Calculated properties

We ran HISS on a (0 0 1) slab of MgScPt in Pnma (12.4 Å thick film) and found that its density of states within about 0.2 eV of the Fermi level is 0.460 states/eV per atom.
When HfTaS2Se2 in Cm is calculated with HSEsol, the density of states within about 0.2 eV of the Fermi level is 0.293 states/eV per atom.
When TaMo in C2/m is calculated with DFT-PBEsol, the density of states within about 0.2 eV of the Fermi level is 0.635 states/eV per atom.
We ran r²SCAN+SOC on a (1 0 0) slab of Mg6RhAg in I4/mmm (9.1 Å thick film) and found that its density of states within about 0.2 eV of the Fermi level is 0.441 states/eV per atom.
When a (0 1 0) slab of ZrMoGe in Pnma (7.1 Å thick film) is calculated with DFT-PBEsol, the density of states within about 0.2 eV of the Fermi level is 0.611 states/eV per atom.
We ran DFT-HSE06 on a film with its surfaces parallel to the (110) planes of YSc2Cu (film thickness ~8 Å, plane indexed on the ordered lattice, Hf replacing the outermost Sc atoms) and found that its density of states within about 0.2 eV of the Fermi level is 0.440 states/eV per atom, its spin polarisation near the Fermi level is -40.57 % and its largest spin moment on one atom is 0.366 μB.
We ran HSE03 on a (1 0 0) slab of Mn5Co in Cmmm (3.5 Å thick film) and found that its density of states within about 0.2 eV of the Fermi level is 0.366 states/eV per atom, its spin polarisation near the Fermi level is -15.03 % and its largest spin moment on one atom is 4.071 μB.
We ran DFT-HSE06 on a (1 1 0) slab of ordered Ba0.5Sr1.5Cu in C2/m (8.3 Å thick film) and found that its density of states within about 0.2 eV of the Fermi level is 0.764 states/eV per atom.
When a (11-20) slab of CuZnOS in P3m1 (6.6 Å thick film) is calculated with DFT (LDA), the density of states within about 0.2 eV of the Fermi level is 0.466 states/eV per atom.
We ran DFT-HSE06 on a (1 0 0) slab of YCo2BGe in I4mm (7.4 Å thick film) and found that its density of states within about 0.2 eV of the Fermi level is 0.299 states/eV per atom.
We ran DFT-HSE06 on Ni5Cu in P4/mmm (remark: doubtful: the cells may be in different spin or electronic states, so their differences needn't come from the stated change) and found that its density of states within about 0.2 eV of the Fermi level is 0.417 states/eV per atom, its spin polarisation near the Fermi level is -48.42 % and its largest spin moment on one atom is 1.020 μB.
We ran r²SCAN+SOC on BaZrPd2Sb2 in P-3m1 and found that its density of states within about 0.2 eV of the Fermi level is 0.438 states/eV per atom.
We ran DFT (LDA) on a (1 0 0) slab of SrCo2Ga2 in I4/mmm (4.1 Å thick film) and found that its density of states within about 0.2 eV of the Fermi level is 1.110 states/eV per atom and its largest spin moment on one atom is 1.052 μB.
When RbNa2NiO2 in I4/mmm is calculated with r²SCAN+rVV10 (remark: doubtful: the run may have ended in a false, metastable or unconverged electronic or spin state), the density of states within about 0.2 eV of the Fermi level is 0.811 states/eV per atom and the spin polarisation near the Fermi level is -100 %.
We ran HSE12 on a (1 1 0) slab of La4CuZn in P4/mmm (7.9 Å thick film) and found that its density of states within about 0.2 eV of the Fermi level is 0.626 states/eV per atom.
When a two-dimensional crystal of HfTaSe2Te2 in P2/m (layer count 2) is calculated with rVV10, the density of states within about 0.2 eV of the Fermi level is 0.492 states/eV per atom.